With r²SCAN with HSE06 band edges, we obtain for a La-on-Y substitution in A-type yttria [No. 164] a free-to-bound emission linewidth at room temperature (electron capture in charge state +1) of 0.74 eV. Calculations on As on Hf's site in HfO2 [Pca21] with r²SCAN with HSE06 band edges yield a free-to-bound emission linewidth at room temperature (electron capture in charge state +1) of 0.90 eV. With r²SCAN with HSE06 band edges, we obtain for a Li-on-Mg substitution in barium magnesium titanium nitride (BaMg3TiN4) [No. 8] (at (0.18, 0, 0.56), Wyckoff 2a) a free-to-bound emission linewidth at room temperature (electron capture in charge state 0) of 0.45 eV. With r²SCAN with HSE06 band edges, we obtain for a Na-on-Ba substitution in YBaKSi2O7 [No. 14] (remark: further charges may be stable) a free-to-bound emission linewidth at room temperature (electron capture in charge state 0) of 0.77 eV. Calculations on a Si-on-vanadium substitution in brannerite-type zinc metavanadate with HSE06 (remark: further charges may be stable) yield a free-to-bound emission linewidth at room temperature (electron capture in charge state 0) of 0.73 eV. With r²SCAN with HSE06 band edges, we obtain for antisite Zn on the Ga sublattice in defect chalcopyrite zinc thiogallate (2b site (0, 0, 0.5)) (remark: further charges may be stable) a free-to-bound emission linewidth at room temperature (electron capture in charge state 0) of 0.40 eV. Calculations on Cl on O's site in PtOF2 [Pca21] with r²SCAN+rVV10 with HSE06 band edges (remark: further charges may be stable) yield an emission linewidth at room temperature for hole capture by the 0 charge state of 0.27 eV. With r²SCAN with HSE06 band edges, we obtain for C on O's site in LiPrO2 [P21/c] (site 4e at 0.41 0.24 0.98) (remark: further charges may be stable) an emission linewidth at room temperature for hole capture by the 0 charge state of 0.68 eV.